crystal	space group	theory	E_f [eV/atom]
Sr3Sc2TeO9	P-3m1	r²SCAN	-3.0
NaSmSe2	R-3m	r2SCAN+rVV10	-2.0
Ba2Cu2P2Te2O13	C2/c	r²SCAN	-2.0
La3GaO6	Cmc2_1	r²SCAN	-3.3
LaYCu2O2Te2	P4mm	r²SCAN	-2.0
Rb2CuCl4	Cmce	r2SCAN+rVV10	-1.7
ordered W0.5Mo0.5O2	Cmmm	r2SCAN+U	-2.1
YMoN3	P2_1/m	r²SCAN	-1.1
ZnGaON	Pmc2_1	r²SCAN	-1.1
Ba3Se4I2	C2/c	r2SCAN+rVV10	-1.8
ZnCr5S8	I-4m2	r²SCAN	-1.0
La2Ti2O7	P21	r²SCAN	-3.6
hexagonal LiCdBO3	-	r²SCAN	-2.1
SrRu3O9	P21/m	r²SCAN	-1.4
LiBaP	P6_3/mmc	r2SCAN+rVV10	-1.1
double perovskite Sr2InOsO6	-	r²SCAN	-2.2